clean germanium (001) surface with a 2×1 reconstruction, reaction NH3(g) → NH2* + H* (dissociative adsorption; NH2 goes to the Ge atom and H to the Sn atom) at the two atoms of one dimer (bare Ge and bare Sn), surface supercell of 2.56 nm²
functional: r2SCAN+rVV10
r(N-Ge), bond formed, in the product geometry: 1.85 Å
r(H-Sn), bond formed, in the product geometry: 1.72 Å